First-principles data

Calculations on Cs2TiCl4IBr (I4mm, No. 107) with HSE06 yield a calculated smallest direct gap of 2.488 eV. Calculations on Ba4Ta2O9 (P63/m, No. 176) with HSE06 yield a calculated smallest direct gap of 5.616 eV.